Calculated properties

[r2SCAN+rVV10 with HSE06 band edges] Ca3AsCl3 (space group #221), Ca vacancy (remark: further charges may be stable): number of unpaired spins in charge state -1 = 1, number of unpaired spins in charge state -2 = 0.00
[r2SCAN with HSE06 band edges] platinum tetrafluoride (space group #43), O at the F position, 16b lattice site, (x, y, z) = (0.12, 0.09, 0.26), growth limit where this defect forms most easily: formation energy with the Fermi level at midgap = 0.86 eV
[r2SCAN+rVV10 with HSE06 band edges] HgGa4Sb4Te (space group #160), Co at the Ga position, 3a site (0, 0, 0.2), most favorable growth conditions for the defect (remark: further charges may be stable): formation energy with the Fermi level at midgap = 1.48 eV
[r²SCAN] 4H-silicon carbide (space group #186), pair made of a Si antisite on the C site and vanadium at the Si position: lowest energy found at a separation of 3.15 Å relative to the nearest-neighbor pair (charge state +1) = 0.72 eV, lowest energy found at a separation of 3.61 Å relative to the nearest-neighbor pair (charge state +1) = 0.99 eV, lowest energy found at a separation of 4.4 Å relative to the nearest-neighbor pair (charge state +1) = 0.95 eV
[r2SCAN with HSE06 band edges] gallium vanadate (space group #63), Cl at the O position, crystallographic site 8f, atomic coordinates (0, 0.24, 0.03) (remark: further charges may be stable): number of unpaired spins in charge state +1 = 0.00, number of unpaired spins in charge state 0 = 1
[r2SCAN+rVV10] ordered Mg0.25Cd0.75S (space group #215), self-trapped hole (STH) (remark: no self-trapped carrier was found): trapping energy = 0.00 eV
[HSE06] α-alumina, C–Zn defect pair (C_Al–Zn_Al): E_bind (C_Al²⁺ + Zn_Al¹⁺ -> (C_Al–Zn_Al)³⁺, positive if bound) = 0.48 eV, E_bind (C_Al²⁺ + Zn_Al⁰ -> (C_Al–Zn_Al)²⁺, positive if bound) = 0.83 eV, E_bind (C_Al¹⁺ + Zn_Al⁰ -> (C_Al–Zn_Al)¹⁺, positive if bound) = 0.88 eV, E_bind (C_Al¹⁺ + Zn_Al¹⁻ -> (C_Al–Zn_Al)⁰, positive if bound) = 0.81 eV, E_bind (C_Al⁰ + Zn_Al¹⁻ -> (C_Al–Zn_Al)¹⁻, positive if bound) = 0.37 eV, E_bind (C_Al¹⁻ + Zn_Al¹⁻ -> (C_Al–Zn_Al)²⁻, positive if bound) = -0.04 eV
[r2SCAN+rVV10 with HSE06 band edges] W2MoTe2Se4 (space group P-6m2), Se vacancy, site 2h at 1/3 2/3 0.25: emission FWHM at 300 K for hole capture in charge state -1 = 0.17 eV
[r2SCAN with HSE06 band edges] In3(PO4)2 (space group #220), O vacancy, at (0.04, 0.38, 0.13), Wyckoff 48e, for the growth condition that minimizes the defect's E_f (remark: further charges may be stable; From another starting structure this defect rearranged the whole cell, so a lower form exists, its energies are upper limits, and its levels may be wrong): formation energy in the 0 charge state with the Fermi level at the valence band maximum = 1.11 eV
[r2SCAN+rVV10 with HSE06 band edges] stannite Cu2CdGeTe4, Te vacancy, at the allowed chemical potentials that minimize its formation energy (remark: further charges may be stable): formation energy in the 0 charge state with the Fermi level at the valence band maximum = 1.82 eV
[HSE06] rutile magnesium fluoride(110) surface (space group #136), top layer F, then Mg2F2, from the bulk band edges: conduction band minimum below the vacuum level = 1.9 eV
[r²SCAN] SnP2N4(010) surface (space group #35), top layer half a layer of SnN2, then 2 P, from the bulk band edges: conduction band minimum below the vacuum level = 2.7 eV
[r²SCAN] rhodium silicide(001) surface (space group #14), top layer Rh, then Si: surface relaxation Δz of the outer Rh atoms (relative to the slab center, outward positive) = -0.37 Å
[r2SCAN+rVV10] C16H16Ag2F6N2O6S4 (space group #2): interlayer distance in the bulk crystal = 10.78 Å, shortest distance between atoms in adjacent layers = 2.15 Å
[r2SCAN with HSE06 band edges] sodium metaphosphate (space group #2), F at the O position, Wyck. 2i, x/a = 0.13, y/b = 0.73, z/c = 0.51: emission FWHM at 300 K for hole capture in charge state -1 = 0.95 eV
[r²SCAN] monoclinic hafnium oxide, N–F defect pair (N_O–F_i) (remark: N_O–F_i(+2) can rearrange into a lower defect; the host may rearrange around N_O–F_i(+2); N_O–F_i(0) can rearrange into a lower defect; N_O–F_i can rearrange into a lower defect): (2+/0) charge transition level above the VBM = 1.00 eV